Formula; Space group; Theory; Remark; Result
BeAl2Te2Se2; P1; r2SCAN; -; "direction-averaged hole mass mh (harmonic mean) 0.433 m_0; Γ-point frequency of the computational cell's topmost phonon branch 471.0 cm^-1; formation energy referenced to the I-4 phases of BeAl2Te4 and BeAl2Se4 19.07 meV atom⁻¹"
Sr4GeSeI2; P2/m; r2SCAN; doubtful; direction-averaged hole mass mh (harmonic mean) 0.432 m_0
ordered Rb0.75Na0.25I2; Cm; HSE06; doubtful; direction-averaged hole mass mh (harmonic mean) 0.336 m_0
CaGeF6; Fm-3m; r2SCAN; doubtful; direction-averaged hole mass mh (harmonic mean) 4.612 m_0
cadmium niobium sulfide Cd2Nb2S7; C2/m; r2SCAN; -; "direction-averaged hole mass mh (harmonic mean) 0.758 m_0; Γ-point frequency of the computational cell's topmost phonon branch 434.2 cm^-1"
YSc2InN4; Pmmm; PBEsol; doubtful; direction-averaged hole mass mh (harmonic mean) 0.572 m_0
lutetium gallium aluminum nitride Lu2GaAl2N5; I-4m2; r2SCAN; -; direction-averaged hole mass mh (harmonic mean) 1.254 m_0
thallium niobium oxide TlNbO4; Pnc2; r2SCAN; -; direction-averaged hole mass mh (harmonic mean) 1.853 m_0